formula  symmetry  case  functional  remark  result
α-quartz SiO2  P3221  C on Si's site next to interstitial O, charge +1, spin 1/2, about C1 symmetry, nucleus: O with 1 O at 1.33 Å, part of the defect and with the most spin  r²SCAN on HSE06 geometries  -  eQV_zz/h at the ¹⁷O nucleus 19.9 MHz; spin-up minus spin-down electron count in the atom's Voronoi cell 0.704 electrons
monoclinic HfO$_{2}$  P2$_{1}$/c, No. 14  As$_{\mathrm{O}}$, charge 0, spin 1/2, on the O site with 3 Hf at a mean 2.08 Å, about C1 symmetry, nucleus: O with 3 Hf at 2.07 to 2.21 Å, 2.59 Å from the atom with the most spin  r²SCAN on HSE06 geometries  this charge is never the stable one; the sign means little, as η is near 1  eQV_zz/h at the ¹⁷O nucleus -1.27 MHz
alpha-Al2O3  R-3c  P on Al's site, charge -1, spin 1/2, about C3 symmetry, nucleus: O with 3 Al at 1.78 to 1.88 Å, 2.62 Å from the atom with the most spin, mean of 3 alike  r²SCAN on HSE06 geometries  -  eQV_zz/h at the ¹⁷O nucleus 2.92 MHz; spin-up minus spin-down electron count in the atom's Voronoi cell 0.030 electrons
InGaZnO$_{4}$  P2/m, No. 10  (Zn$_{\mathrm{Ga}}$–Al$_{\mathrm{Ga}}$) defect complex, Ga and Zn ordered in rows, charge 0, spin 1/2, about Cs symmetry, nucleus: O with 1 Al at 1.88 Å and 3 In at 2.23 to 2.27 Å, 2.6 Å from the atom with the most spin  r²SCAN on HSE06 geometries  -  eQV_zz/h at the ¹⁷O nucleus -1.03 MHz; spin-up minus spin-down electron count in the atom's Voronoi cell 0.053 electrons